Computed values

| Compound | Symmetry | Case | Method | Remark | γ_surf [J/m2] |
|---|---|---|---|---|---|
| MgCdZnSe3 | Imm2 | (010) surface, film 8.3 angstroms in thickness | r²SCAN+D3(BJ) | - | 0.55 |
| cubic Zr2C | - | (001) surface, film 9.3 angstroms in thickness | LDA | doubtful: it includes the strain energy of another functional's geometry | 2.13 |
| ordered GaP0.6As0.4 | Cm | (010) surface, film 7.8 angstroms in thickness | r²SCAN+D3(BJ)-ATM | doubtful: it includes the strain energy of another functional's geometry | 0.93 |
| BaSnNb2O8 | C2/m | (100) surface, 9.0 Å film | PBEsol | - | 1.56 |
| padmaite (PdBiSe) | - | (001) surface, film 9.6 angstroms in thickness | r²SCAN | - | 0.51 |
| Li3ClI2 | Imm2 | (100) surface, film 6.4 angstroms in thickness | PBEsol | - | 0.17 |
| Y2S3 | Pnma | (010) surface, film 7.7 angstroms in thickness | PBEsol | - | 0.88 |
| CaCuAs | P-6m2 | (11-20) surface, film 8.1 angstroms in thickness | mBEEF | doubtful: it includes the strain energy of another functional's geometry | 0.96 |
| SrZnGa2 | Cmcm | (001) surface, film 10.1 angstroms in thickness | BEEF-vdW | doubtful: it includes the strain energy of another functional's geometry | 0.78 |
| RbMgCrBr6 | P312 | (11-20) surface, film 10.0 angstroms in thickness | HSE06 | - | 0.20 |
| MgYPt2 | P4/mmm | (110) surface, film 7.3 angstroms in thickness | HSE06 | doubtful: it includes the strain energy of another functional's geometry | 1.09 |
| BaScSi | P4/nmm | (101) surface, film 8.0 angstroms in thickness | HSE06 | doubtful: it includes the strain energy of another functional's geometry | 0.87 |
| Ag5In2Sn2 | P-1 | (010) surface, film 5.1 angstroms in thickness | PBEsol | - | 0.64 |
| CoNiSi2 | Pmc21 | (010) surface, film 5.8 angstroms in thickness | r²SCAN+rVV10 | doubtful: it includes the strain energy of another functional's geometry | 3.52 |
| Fe2CoNi4 | I4/mmm | (110) surface, film 8.7 angstroms in thickness | r²SCAN | - | 2.45 |
| CoPt2Ge4 | C2/m | (110) surface, film 9.5 angstroms in thickness | r²SCAN | - | 1.22 |